Relaxed structures from a DFT study of Re at the Σ9 (114)[1-10] symmetric tilt grain boundary in bcc W

They can include metastable forms and reference structures, such as a clean host or a free molecule. Learned potentials proposed many of the starting structures, and made any amorphous part.

A periodic cell (ReW135), relaxed in r2SCAN with the first 16 atoms held:
136
Lattice="8.9633 0 0 0 9.507 0 0 0 26.0919" pbc="T T T"
W 3.361 2.418 0.053
W 7.843 2.418 0.053
W 1.12 7.172 0.053
W 5.602 7.172 0.053
W 1.12 4.507 0.353
W 5.602 4.507 0.353
W 3.361 9.26 0.353
W 7.843 9.26 0.353
W 1.12 1.887 1.449
W 5.602 1.887 1.449
W 3.361 6.64 1.449
W 7.843 6.64 1.449
W 1.12 1.801 24.786
W 5.602 1.801 24.786
W 3.361 6.554 24.786
W 7.843 6.554 24.786
W 3.36 4.041 2.12
W 7.842 4.041 2.12
W 1.119 8.795 2.12
W 5.602 8.795 2.12
W 3.36 1.349 2.865
W 7.842 1.349 2.865
W 1.12 6.103 2.865
W 5.601 6.103 2.865
W 1.119 3.481 3.607
W 5.601 3.481 3.607
W 3.36 8.235 3.608
W 7.842 8.235 3.607
W 1.12 0.821 4.37
W 5.601 0.821 4.37
W 3.36 5.574 4.369
W 7.842 5.574 4.369
W 3.361 2.945 5.099
W 7.842 2.945 5.098
W 1.12 7.699 5.098
W 5.601 7.699 5.098
W 3.361 0.307 5.848
W 7.843 0.306 5.848
W 1.12 5.06 5.848
W 5.602 5.06 5.848
W 1.121 2.418 6.603
W 5.601 2.418 6.603
W 3.361 7.174 6.602
W 7.843 7.173 6.601
W 3.361 4.529 7.349
W 7.842 4.528 7.347
W 1.121 9.282 7.35
W 5.601 9.282 7.35
W 3.361 1.895 8.092
W 7.842 1.895 8.085
W 1.119 6.649 8.084
W 5.602 6.649 8.084
W 1.119 4.015 8.828
W 5.603 4.016 8.828
W 3.361 8.77 8.826
W 7.843 8.773 8.826
W 1.124 1.355 9.599
W 5.597 1.355 9.599
W 3.361 6.107 9.59
W 7.842 6.109 9.591
W 3.361 3.492 10.354
W 7.842 3.49 10.353
W 1.122 8.245 10.354
W 5.599 8.245 10.354
W 7.842 0.782 11.028
W 1.121 5.532 11.027
W 5.601 5.532 11.026
W 3.361 0.793 11.06
W 1.132 2.953 11.749
W 5.59 2.953 11.749
W 3.361 7.707 11.744
W 7.843 7.706 11.743
W 7.844 2.346 13.097
Re 3.363 2.354 13.102
W 1.125 7.087 13.1
W 5.6 7.087 13.1
W 1.128 0.251 13.388
W 5.597 0.251 13.386
W 3.362 4.985 13.365
W 7.845 5.008 13.409
W 1.13 2.869 14.486
W 5.596 2.87 14.486
W 3.363 7.632 14.492
W 7.845 7.623 14.489
W 3.363 0.722 15.132
W 7.845 0.717 15.154
W 1.125 5.467 15.159
W 5.601 5.467 15.159
W 3.363 3.41 15.902
W 7.845 3.409 15.907
W 1.125 8.166 15.903
W 5.601 8.166 15.903
W 1.125 1.276 16.641
W 5.601 1.276 16.641
W 3.363 6.028 16.645
W 7.845 6.031 16.647
W 1.121 3.933 17.406
W 5.605 3.933 17.406
W 3.363 8.689 17.412
W 7.844 8.69 17.407
W 3.363 1.808 18.129
W 7.845 1.809 18.135
W 1.121 6.563 18.135
W 5.604 6.563 18.135
W 3.362 4.45 18.884
W 7.844 4.449 18.888
W 1.121 9.203 18.885
W 5.603 9.203 18.885
W 1.121 2.336 19.639
W 5.602 2.336 19.639
W 3.361 7.09 19.639
W 7.843 7.09 19.639
W 3.362 0.228 20.389
W 7.843 0.227 20.389
W 1.121 4.981 20.387
W 5.602 4.981 20.387
W 3.362 2.858 21.122
W 7.843 2.858 21.123
W 1.121 7.611 21.123
W 5.602 7.611 21.123
W 1.121 0.737 21.863
W 5.603 0.737 21.864
W 3.362 5.49 21.864
W 7.844 5.49 21.864
W 1.121 3.398 22.631
W 5.603 3.398 22.631
W 3.362 8.152 22.631
W 7.843 8.152 22.631
W 3.361 1.264 23.397
W 7.843 1.264 23.397
W 1.12 6.017 23.397
W 5.602 6.018 23.397
W 3.362 3.974 24.068
W 7.843 3.974 24.068
W 1.121 8.727 24.067
W 5.603 8.727 24.068

A periodic cell (ReW135), relaxed in r2SCAN with the first 16 atoms held:
136
Lattice="8.9633 0 0 0 9.507 0 0 0 26.0919" pbc="T T T"
W 3.361 2.418 0.053
W 7.843 2.418 0.053
W 1.12 7.172 0.053
W 5.602 7.172 0.053
W 1.12 4.507 0.353
W 5.602 4.507 0.353
W 3.361 9.26 0.353
W 7.843 9.26 0.353
W 1.12 1.887 1.449
W 5.602 1.887 1.449
W 3.361 6.64 1.449
W 7.843 6.64 1.449
W 1.12 1.801 24.786
W 5.602 1.801 24.786
W 3.361 6.554 24.786
W 7.843 6.554 24.786
W 3.36 4.04 2.12
W 7.842 4.041 2.119
W 1.12 8.794 2.121
W 5.601 8.794 2.12
W 3.36 1.348 2.865
W 7.842 1.348 2.865
W 1.12 6.101 2.864
W 5.601 6.101 2.864
W 1.119 3.479 3.608
W 5.601 3.479 3.606
W 3.36 8.233 3.607
W 7.842 8.232 3.607
W 1.119 0.818 4.369
W 5.601 0.818 4.369
W 3.361 5.572 4.37
W 7.842 5.572 4.37
W 3.36 2.942 5.097
W 7.842 2.942 5.097
W 1.12 7.695 5.099
W 5.601 7.696 5.097
W 3.361 0.303 5.846
W 7.842 0.303 5.847
W 1.12 5.055 5.848
W 5.601 5.057 5.845
W 1.12 2.414 6.604
W 5.602 2.415 6.599
W 3.361 7.168 6.6
W 7.843 7.168 6.6
W 3.36 4.524 7.349
W 7.842 4.524 7.349
W 1.12 9.276 7.346
W 5.601 9.278 7.348
W 3.359 1.891 8.086
W 7.844 1.891 8.086
W 1.12 6.643 8.089
W 5.601 6.647 8.082
W 1.12 4.01 8.823
W 5.601 4.014 8.819
W 3.358 8.769 8.824
W 7.845 8.769 8.824
W 1.12 1.353 9.604
W 5.601 1.351 9.593
W 3.356 6.099 9.593
W 7.846 6.099 9.593
W 3.362 3.484 10.356
W 7.841 3.483 10.356
W 1.119 8.242 10.352
W 5.601 8.238 10.354
W 3.359 0.773 11.029
W 7.843 0.773 11.029
W 1.12 5.495 11.044
W 5.601 5.528 11.02
Re 1.121 2.941 11.722
W 5.602 2.95 11.74
W 3.359 7.697 11.737
W 7.845 7.697 11.737
W 3.349 2.349 13.087
W 7.856 2.349 13.086
W 1.121 7.091 13.095
W 5.603 7.092 13.095
W 1.122 0.251 13.399
W 5.604 0.263 13.4
W 3.371 5.015 13.414
W 7.837 5.015 13.415
W 1.122 2.89 14.469
W 5.604 2.875 14.489
W 3.362 7.632 14.491
W 7.845 7.632 14.49
W 3.36 0.727 15.152
W 7.847 0.727 15.151
W 1.122 5.478 15.165
W 5.604 5.475 15.162
W 3.361 3.414 15.901
W 7.847 3.414 15.901
W 1.123 8.171 15.905
W 5.604 8.171 15.903
W 1.122 1.284 16.642
W 5.604 1.284 16.645
W 3.363 6.036 16.649
W 7.844 6.037 16.649
W 1.122 3.94 17.407
W 5.603 3.94 17.411
W 3.363 8.695 17.409
W 7.844 8.695 17.409
W 3.362 1.815 18.134
W 7.845 1.815 18.133
W 1.122 6.569 18.137
W 5.604 6.569 18.137
W 3.362 4.454 18.886
W 7.844 4.454 18.886
W 1.121 9.209 18.885
W 5.603 9.209 18.886
W 1.121 2.341 19.64
W 5.602 2.341 19.64
W 3.362 7.095 19.641
W 7.843 7.095 19.641
W 3.362 0.231 20.389
W 7.843 0.231 20.389
W 1.121 4.984 20.389
W 5.602 4.984 20.39
W 3.361 2.861 21.124
W 7.843 2.861 21.124
W 1.121 7.615 21.124
W 5.602 7.615 21.124
W 1.121 0.739 21.864
W 5.603 0.74 21.864
W 3.362 5.493 21.864
W 7.844 5.493 21.864
W 1.121 3.401 22.632
W 5.602 3.4 22.632
W 3.361 8.154 22.633
W 7.843 8.154 22.632
W 3.361 1.266 23.397
W 7.843 1.266 23.397
W 1.12 6.019 23.397
W 5.602 6.019 23.397
W 3.361 3.975 24.069
W 7.843 3.975 24.069
W 1.121 8.728 24.069
W 5.603 8.728 24.069

A periodic cell (ReW135), relaxed in r2SCAN with the first 16 atoms held:
136
Lattice="8.9633 0 0 0 9.507 0 0 0 26.0919" pbc="T T T"
W 3.361 2.418 0.053
W 7.843 2.418 0.053
W 1.12 7.172 0.053
W 5.602 7.172 0.053
W 1.12 4.507 0.353
W 5.602 4.507 0.353
W 3.361 9.26 0.353
W 7.843 9.26 0.353
W 1.12 1.887 1.449
W 5.602 1.887 1.449
W 3.361 6.64 1.449
W 7.843 6.64 1.449
W 1.12 1.801 24.786
W 5.602 1.801 24.786
W 3.361 6.554 24.786
W 7.843 6.554 24.786
W 3.361 4.043 2.118
W 7.842 4.043 2.117
W 1.119 8.796 2.119
W 5.602 8.796 2.118
W 3.36 1.35 2.864
W 7.842 1.351 2.864
W 1.12 6.104 2.864
W 5.601 6.104 2.864
W 1.119 3.483 3.607
W 5.601 3.483 3.607
W 3.36 8.236 3.605
W 7.842 8.236 3.605
W 1.119 0.823 4.368
W 5.601 0.823 4.368
W 3.36 5.576 4.369
W 7.842 5.576 4.369
W 3.36 2.949 5.097
W 7.842 2.949 5.093
W 1.12 7.701 5.095
W 5.601 7.701 5.095
W 3.36 0.31 5.845
W 7.842 0.31 5.844
W 1.12 5.063 5.846
W 5.602 5.063 5.846
W 1.12 2.422 6.602
W 5.602 2.422 6.602
W 3.361 7.175 6.596
W 7.843 7.176 6.599
W 7.842 4.532 7.347
W 1.121 9.286 7.346
W 5.6 9.286 7.346
W 3.361 4.532 7.35
W 3.361 1.902 8.081
W 7.842 1.903 8.075
W 1.119 6.655 8.082
W 5.602 6.655 8.082
W 1.121 4.022 8.824
W 5.6 4.023 8.824
W 3.361 8.77 8.812
W 7.842 8.78 8.821
W 1.131 1.358 9.595
W 5.59 1.359 9.594
W 3.36 6.123 9.595
W 7.842 6.114 9.593
W 3.36 3.509 10.354
W 7.842 3.491 10.354
W 1.12 8.253 10.35
W 5.601 8.254 10.35
Re 3.36 0.792 10.986
W 7.842 0.786 11.012
W 1.125 5.539 11.026
W 5.596 5.539 11.026
W 1.123 2.946 11.739
W 5.6 2.947 11.739
W 7.843 7.713 11.738
W 3.361 7.763 11.741
W 3.362 2.292 13.074
W 7.843 2.334 13.093
W 1.128 7.095 13.095
W 5.596 7.095 13.096
W 1.118 0.243 13.433
W 5.607 0.243 13.432
W 3.362 4.979 13.385
W 7.844 5.004 13.403
W 1.128 2.86 14.488
W 5.598 2.86 14.488
W 3.363 7.614 14.493
W 7.844 7.617 14.491
W 3.363 0.706 15.171
W 7.845 0.711 15.161
W 1.124 5.461 15.155
W 5.602 5.461 15.155
W 3.363 3.4 15.9
W 7.845 3.404 15.904
W 1.122 8.155 15.909
W 5.604 8.155 15.909
W 3.363 6.021 16.647
W 7.845 6.023 16.647
W 1.122 1.272 16.652
W 5.605 1.272 16.652
W 1.122 3.929 17.409
W 5.603 3.929 17.41
W 3.363 8.681 17.413
W 7.844 8.682 17.411
W 3.363 1.805 18.139
W 7.845 1.806 18.138
W 1.122 6.557 18.137
W 5.603 6.557 18.137
W 3.362 4.444 18.887
W 7.844 4.445 18.886
W 1.121 9.199 18.89
W 5.603 9.199 18.89
W 1.12 2.333 19.643
W 5.603 2.333 19.643
W 3.361 7.085 19.643
W 7.843 7.086 19.642
W 3.362 0.223 20.39
W 7.843 0.224 20.39
W 1.121 4.977 20.39
W 5.603 4.977 20.39
W 3.362 2.855 21.126
W 7.843 2.854 21.125
W 1.121 7.608 21.126
W 5.603 7.608 21.126
W 1.121 0.734 21.866
W 5.603 0.734 21.866
W 3.362 5.487 21.865
W 7.844 5.487 21.865
W 1.121 3.397 22.633
W 5.603 3.397 22.633
W 3.362 8.15 22.633
W 7.843 8.15 22.633
W 3.361 1.262 23.398
W 7.843 1.262 23.398
W 1.12 6.015 23.398
W 5.602 6.016 23.398
W 3.362 3.973 24.069
W 7.843 3.973 24.069
W 1.121 8.727 24.069
W 5.603 8.727 24.069

A periodic cell (ReW135), relaxed in r2SCAN with the first 16 atoms held:
136
Lattice="8.9633 0 0 0 9.507 0 0 0 26.0919" pbc="T T T"
W 3.361 2.418 0.053
W 7.843 2.418 0.053
W 1.12 7.172 0.053
W 5.602 7.172 0.053
W 1.12 4.507 0.353
W 5.602 4.507 0.353
W 3.361 9.26 0.353
W 7.843 9.26 0.353
W 1.12 1.887 1.449
W 5.602 1.887 1.449
W 3.361 6.64 1.449
W 7.843 6.64 1.449
W 1.12 1.801 24.786
W 5.602 1.801 24.786
W 3.361 6.554 24.786
W 7.843 6.554 24.786
W 3.361 4.04 2.121
W 7.842 4.04 2.121
W 1.12 8.794 2.121
W 5.601 8.794 2.12
W 3.36 1.347 2.866
W 7.843 1.348 2.867
W 1.12 6.099 2.863
W 5.601 6.101 2.864
W 1.12 3.477 3.609
W 5.601 3.477 3.607
W 3.36 8.232 3.607
W 7.842 8.232 3.608
W 1.12 0.817 4.37
W 5.601 0.817 4.37
W 3.36 5.57 4.37
W 7.843 5.57 4.37
W 3.36 2.939 5.099
W 7.843 2.939 5.1
W 1.12 7.694 5.099
W 5.601 7.694 5.098
W 1.12 5.054 5.847
W 5.602 5.054 5.846
W 3.361 0.301 5.851
W 7.843 0.301 5.851
W 1.12 2.412 6.605
W 5.602 2.412 6.602
W 3.36 7.166 6.6
W 7.844 7.166 6.6
W 5.601 9.275 7.347
W 3.36 4.52 7.352
W 7.843 4.52 7.352
W 1.12 9.277 7.352
W 3.361 1.888 8.093
W 7.842 1.888 8.093
W 1.12 6.642 8.085
W 5.602 6.642 8.085
W 1.121 4.006 8.831
W 5.602 4.008 8.824
W 3.361 8.763 8.828
W 7.843 8.763 8.829
W 1.12 1.347 9.612
W 5.601 1.348 9.591
W 3.363 6.096 9.587
W 7.84 6.096 9.587
W 1.12 8.222 10.342
W 5.601 8.239 10.348
W 3.36 3.482 10.362
W 7.843 3.481 10.362
W 1.12 5.53 11.029
W 5.602 5.519 11.034
W 3.36 0.773 11.05
W 7.843 0.773 11.051
W 5.603 2.938 11.742
W 3.366 7.686 11.737
W 7.838 7.687 11.738
W 1.121 2.962 11.781
W 1.122 0.247 12.952
W 3.349 2.337 13.124
W 7.857 2.336 13.126
W 1.122 7.084 13.107
W 5.603 7.097 13.093
W 5.604 0.26 13.389
W 3.367 5.003 13.373
W 7.841 5.002 13.371
Re 1.122 2.879 14.515
W 5.603 2.88 14.488
W 3.352 7.644 14.486
W 7.855 7.643 14.485
W 3.351 0.728 15.169
W 7.854 0.727 15.17
W 1.121 5.449 15.153
W 5.603 5.482 15.159
W 3.362 3.418 15.901
W 7.845 3.418 15.902
W 1.121 8.193 15.897
W 5.603 8.174 15.893
W 1.122 1.291 16.641
W 5.603 1.284 16.64
W 3.36 6.039 16.637
W 7.847 6.038 16.637
W 1.121 3.944 17.408
W 5.603 3.946 17.409
W 3.36 8.701 17.407
W 7.846 8.701 17.408
W 3.36 1.821 18.136
W 7.847 1.821 18.136
W 1.121 6.572 18.13
W 5.603 6.575 18.133
W 3.362 4.458 18.884
W 7.843 4.458 18.884
W 1.121 9.208 18.888
W 5.602 9.212 18.881
W 1.12 2.343 19.636
W 5.602 2.344 19.639
W 3.362 7.097 19.637
W 7.842 7.096 19.637
W 3.362 0.233 20.389
W 7.842 0.233 20.389
W 1.121 4.985 20.384
W 5.602 4.988 20.388
W 3.362 2.864 21.123
W 7.842 2.864 21.123
W 1.12 7.615 21.122
W 5.602 7.617 21.122
W 1.121 0.741 21.864
W 5.603 0.741 21.863
W 3.362 5.496 21.862
W 7.843 5.495 21.862
W 1.121 3.403 22.631
W 5.603 3.402 22.63
W 3.362 8.155 22.631
W 7.842 8.155 22.631
W 3.361 1.267 23.397
W 7.842 1.266 23.398
W 1.12 6.021 23.393
W 5.602 6.02 23.396
W 3.362 3.976 24.068
W 7.843 3.976 24.068
W 1.121 8.728 24.067
W 5.603 8.729 24.067

A periodic cell (ReW135), relaxed in r2SCAN with the first 16 atoms held:
136
Lattice="8.9633 0 0 0 9.507 0 0 0 26.0919" pbc="T T T"
W 3.361 2.418 0.053
W 7.843 2.418 0.053
W 1.12 7.172 0.053
W 5.602 7.172 0.053
W 1.12 4.507 0.353
W 5.602 4.507 0.353
W 3.361 9.26 0.353
W 7.843 9.26 0.353
W 1.12 1.887 1.449
W 5.602 1.887 1.449
W 3.361 6.64 1.449
W 7.843 6.64 1.449
W 1.12 1.801 24.786
W 5.602 1.801 24.786
W 3.361 6.554 24.786
W 7.843 6.554 24.786
W 3.361 4.041 2.119
W 7.842 4.041 2.119
W 1.12 8.794 2.119
W 5.601 8.794 2.119
W 3.36 1.348 2.864
W 7.842 1.348 2.864
W 1.119 6.102 2.864
W 5.601 6.101 2.864
W 1.119 3.48 3.606
W 5.601 3.48 3.606
W 3.36 8.233 3.605
W 7.842 8.233 3.606
W 1.12 0.819 4.368
W 5.601 0.819 4.368
W 3.36 5.572 4.368
W 7.842 5.572 4.369
W 3.36 2.943 5.096
W 7.842 2.943 5.096
W 1.12 7.696 5.096
W 5.601 7.696 5.096
W 3.361 0.304 5.845
W 7.842 0.304 5.846
W 1.12 5.057 5.846
W 5.602 5.057 5.846
W 1.12 2.416 6.599
W 5.602 2.416 6.599
W 3.361 7.169 6.599
W 7.843 7.169 6.599
W 3.361 4.524 7.347
W 7.842 4.524 7.348
W 1.12 9.278 7.347
W 5.602 9.278 7.347
W 3.361 1.893 8.081
W 7.842 1.893 8.083
W 1.12 6.645 8.083
W 5.602 6.645 8.083
W 1.12 4.013 8.825
W 5.602 4.013 8.825
W 3.361 8.766 8.821
W 7.843 8.766 8.822
W 1.119 1.351 9.589
W 5.602 1.351 9.589
W 3.361 6.102 9.59
W 7.842 6.103 9.591
W 3.361 3.482 10.355
W 7.842 3.484 10.359
W 1.119 8.238 10.352
W 5.603 8.238 10.352
W 3.361 0.772 11.02
W 7.842 0.774 11.025
W 1.122 5.527 11.028
W 5.6 5.527 11.028
W 1.128 2.942 11.747
W 5.595 2.942 11.747
W 3.361 7.697 11.737
W 7.843 7.697 11.74
W 3.362 2.297 13.118
W 7.844 2.329 13.102
W 1.128 7.093 13.102
W 5.597 7.093 13.101
W 1.126 0.243 13.394
W 5.6 0.243 13.395
W 3.362 4.98 13.379
W 7.845 5.001 13.41
W 1.126 2.863 14.498
W 5.6 2.863 14.498
W 7.845 7.627 14.491
W 3.363 7.663 14.493
Re 3.363 0.722 15.199
W 7.845 0.714 15.166
W 1.128 5.471 15.159
W 5.598 5.471 15.159
W 3.363 3.418 15.906
W 7.845 3.411 15.904
W 1.127 8.173 15.908
W 5.6 8.173 15.907
W 1.126 1.278 16.646
W 5.601 1.278 16.647
W 3.363 6.038 16.645
W 7.845 6.035 16.647
W 1.123 3.938 17.411
W 5.602 3.938 17.411
W 3.363 8.688 17.419
W 7.844 8.693 17.411
W 3.363 1.812 18.137
W 7.845 1.814 18.141
W 1.122 6.567 18.137
W 5.604 6.567 18.137
W 3.362 4.451 18.886
W 7.844 4.452 18.887
W 1.122 9.205 18.889
W 5.602 9.205 18.888
W 1.121 2.338 19.639
W 5.602 2.338 19.639
W 3.361 7.091 19.644
W 7.843 7.092 19.642
W 3.362 0.228 20.391
W 7.843 0.228 20.392
W 1.121 4.982 20.39
W 5.603 4.982 20.391
W 3.362 2.859 21.124
W 7.843 2.86 21.126
W 1.12 7.612 21.126
W 5.603 7.612 21.126
W 1.121 0.738 21.865
W 5.603 0.738 21.866
W 3.362 5.491 21.865
W 7.844 5.491 21.865
W 1.121 3.399 22.632
W 5.603 3.399 22.632
W 3.361 8.152 22.634
W 7.843 8.152 22.634
W 3.361 1.265 23.397
W 7.843 1.265 23.398
W 1.12 6.017 23.398
W 5.602 6.017 23.398
W 3.362 3.974 24.07
W 7.844 3.974 24.07
W 1.121 8.728 24.069
W 5.603 8.728 24.069

A periodic cell (ReW135), relaxed in r2SCAN with the first 16 atoms held:
136
Lattice="8.9633 0 0 0 9.507 0 0 0 26.0919" pbc="T T T"
W 3.361 2.418 0.053
W 7.843 2.418 0.053
W 1.12 7.172 0.053
W 5.602 7.172 0.053
W 1.12 4.507 0.353
W 5.602 4.507 0.353
W 3.361 9.26 0.353
W 7.843 9.26 0.353
W 1.12 1.887 1.449
W 5.602 1.887 1.449
W 3.361 6.64 1.449
W 7.843 6.64 1.449
W 1.12 1.801 24.786
W 5.602 1.801 24.786
W 3.361 6.554 24.786
W 7.843 6.554 24.786
W 3.361 4.043 2.119
W 7.842 4.043 2.119
W 1.12 8.796 2.118
W 5.601 8.796 2.117
W 3.36 1.351 2.863
W 7.842 1.351 2.863
W 1.12 6.104 2.865
W 5.601 6.104 2.864
W 1.12 3.482 3.607
W 5.601 3.483 3.604
W 3.361 8.236 3.604
W 7.842 8.236 3.604
W 1.12 0.822 4.369
W 5.601 0.823 4.367
W 3.361 5.576 4.368
W 7.842 5.576 4.368
W 3.36 2.948 5.096
W 7.842 2.948 5.096
W 1.119 7.7 5.094
W 5.601 7.702 5.095
W 3.36 0.31 5.844
W 7.843 0.31 5.844
W 1.12 5.062 5.847
W 5.602 5.064 5.845
W 1.12 2.42 6.603
W 5.602 2.423 6.596
W 3.36 7.176 6.598
W 7.843 7.176 6.598
W 3.359 4.532 7.347
W 7.844 4.532 7.347
W 1.12 9.285 7.345
W 5.601 9.285 7.345
W 3.36 1.9 8.077
W 7.843 1.9 8.077
W 1.12 6.658 8.084
W 5.602 6.657 8.083
W 1.12 4.017 8.822
W 5.602 4.021 8.82
W 3.357 8.779 8.816
W 7.846 8.779 8.816
Re 1.12 1.359 9.582
W 5.601 1.358 9.584
W 3.358 6.112 9.592
W 7.845 6.112 9.592
W 3.361 3.488 10.346
W 7.842 3.488 10.346
W 1.12 8.262 10.351
W 5.601 8.252 10.353
W 3.35 0.786 11.006
W 7.854 0.786 11.006
W 1.12 5.528 11.027
W 5.602 5.533 11.022
W 1.121 2.929 11.727
W 5.602 2.946 11.734
W 3.359 7.716 11.737
W 7.845 7.716 11.737
W 3.362 2.329 13.091
W 7.844 2.329 13.091
W 1.121 7.094 13.094
W 5.603 7.093 13.096
W 1.122 0.247 13.448
W 5.603 0.248 13.412
W 3.361 4.999 13.391
W 7.846 4.999 13.392
W 1.122 2.866 14.488
W 5.604 2.867 14.488
W 3.364 7.618 14.492
W 7.843 7.618 14.492
W 3.364 0.711 15.164
W 7.844 0.711 15.163
W 1.122 5.465 15.156
W 5.604 5.465 15.158
W 3.363 3.405 15.904
W 7.845 3.405 15.904
W 1.123 8.157 15.909
W 5.604 8.157 15.91
W 3.363 6.025 16.648
W 7.845 6.025 16.648
W 1.122 1.274 16.652
W 5.604 1.274 16.65
W 1.122 3.931 17.411
W 5.603 3.932 17.411
W 3.363 8.685 17.413
W 7.844 8.685 17.413
W 3.363 1.808 18.138
W 7.844 1.807 18.138
W 1.122 6.56 18.138
W 5.603 6.56 18.138
W 3.362 4.447 18.887
W 7.844 4.447 18.887
W 1.121 9.201 18.89
W 5.603 9.201 18.89
W 1.121 2.335 19.643
W 5.602 2.335 19.643
W 3.361 7.087 19.643
W 7.843 7.087 19.642
W 3.361 0.225 20.391
W 7.843 0.225 20.391
W 1.121 4.979 20.391
W 5.602 4.978 20.391
W 3.361 2.856 21.126
W 7.843 2.856 21.126
W 1.121 7.609 21.126
W 5.602 7.609 21.126
W 1.121 0.735 21.866
W 5.603 0.735 21.866
W 3.362 5.489 21.866
W 7.844 5.489 21.866
W 1.121 3.397 22.633
W 5.602 3.397 22.633
W 3.362 8.151 22.634
W 7.843 8.151 22.633
W 3.361 1.263 23.398
W 7.843 1.263 23.398
W 1.12 6.016 23.398
W 5.602 6.016 23.398
W 3.362 3.973 24.069
W 7.843 3.973 24.069
W 1.121 8.727 24.069
W 5.603 8.727 24.07

A periodic cell (ReW135), relaxed in r2SCAN with the first 16 atoms held:
136
Lattice="8.9633 0 0 0 9.507 0 0 0 26.0919" pbc="T T T"
W 3.361 2.418 0.053
W 7.843 2.418 0.053
W 1.12 7.172 0.053
W 5.602 7.172 0.053
W 1.12 4.507 0.353
W 5.602 4.507 0.353
W 3.361 9.26 0.353
W 7.843 9.26 0.353
W 1.12 1.887 1.449
W 5.602 1.887 1.449
W 3.361 6.64 1.449
W 7.843 6.64 1.449
W 1.12 1.801 24.786
W 5.602 1.801 24.786
W 3.361 6.554 24.786
W 7.843 6.554 24.786
W 3.36 4.042 2.118
W 7.842 4.042 2.118
W 1.119 8.795 2.118
W 5.601 8.795 2.118
W 3.36 1.349 2.863
W 7.841 1.349 2.863
W 1.119 6.103 2.864
W 5.601 6.103 2.864
W 1.119 3.482 3.605
W 5.601 3.481 3.605
W 3.36 8.234 3.605
W 7.842 8.234 3.605
W 1.119 0.821 4.368
W 5.601 0.821 4.367
W 3.36 5.574 4.368
W 7.842 5.574 4.368
W 3.36 2.946 5.095
W 7.842 2.946 5.095
W 1.119 7.698 5.095
W 5.601 7.698 5.094
W 3.361 0.306 5.842
W 7.842 0.306 5.843
W 1.12 5.059 5.846
W 5.602 5.059 5.845
W 1.12 2.42 6.596
W 5.602 2.418 6.597
W 3.361 7.171 6.599
W 7.842 7.171 6.598
W 3.36 4.528 7.346
W 7.842 4.528 7.346
W 1.12 9.28 7.343
W 5.601 9.281 7.345
W 3.361 1.897 8.077
W 7.841 1.897 8.077
W 1.12 6.648 8.084
W 5.601 6.648 8.08
W 1.12 4.019 8.827
W 5.602 4.019 8.823
W 3.361 8.771 8.818
W 7.842 8.771 8.818
W 1.119 1.355 9.574
W 5.601 1.355 9.589
W 3.358 6.107 9.593
W 7.845 6.108 9.593
W 3.357 3.488 10.355
W 7.845 3.488 10.355
W 1.119 8.247 10.355
W 5.601 8.238 10.351
W 3.362 0.779 11.01
W 7.84 0.779 11.01
W 1.12 5.533 11.043
W 5.601 5.534 11.021
W 1.12 2.922 11.739
W 5.602 2.951 11.743
W 3.368 7.708 11.739
W 7.836 7.708 11.739
W 3.361 2.333 13.095
W 7.844 2.333 13.095
W 1.121 7.135 13.101
W 5.602 7.085 13.101
W 5.603 0.244 13.417
W 3.351 5 13.401
W 7.855 4.999 13.401
Re 1.121 0.237 13.572
W 1.122 2.876 14.495
W 5.603 2.862 14.492
W 3.37 7.617 14.493
W 7.836 7.617 14.493
W 1.122 5.478 15.149
W 3.356 0.714 15.16
W 7.852 0.713 15.16
W 5.604 5.466 15.165
W 3.361 3.411 15.907
W 7.847 3.411 15.907
W 1.123 8.168 15.907
W 5.604 8.166 15.91
W 7.847 6.031 16.65
W 1.122 1.283 16.663
W 5.604 1.278 16.654
W 3.361 6.031 16.65
W 1.122 3.936 17.412
W 5.603 3.936 17.411
W 3.362 8.689 17.413
W 7.845 8.689 17.413
W 3.364 1.809 18.136
W 7.843 1.809 18.136
W 1.122 6.56 18.142
W 5.604 6.564 18.14
W 3.363 4.449 18.89
W 7.843 4.449 18.89
W 1.121 9.202 18.888
W 5.603 9.203 18.892
W 1.121 2.338 19.646
W 5.602 2.338 19.646
W 3.362 7.09 19.644
W 7.843 7.09 19.644
W 3.362 0.227 20.392
W 7.843 0.227 20.392
W 1.121 4.982 20.391
W 5.603 4.98 20.392
W 3.361 2.858 21.125
W 7.843 2.858 21.125
W 1.121 7.611 21.128
W 5.602 7.611 21.127
W 1.121 0.737 21.866
W 5.603 0.738 21.867
W 3.362 5.49 21.867
W 7.844 5.49 21.867
W 1.121 3.399 22.634
W 5.602 3.399 22.634
W 3.362 8.152 22.634
W 7.843 8.152 22.634
W 3.361 1.264 23.398
W 7.843 1.264 23.398
W 1.12 6.017 23.398
W 5.602 6.018 23.399
W 3.361 3.973 24.07
W 7.844 3.973 24.069
W 1.121 8.728 24.07
W 5.603 8.728 24.07
